PBEsol gives Al2Cu3Zn3Ca4 [Pm, monoclinic] a bulk modulus K of 63 GPa.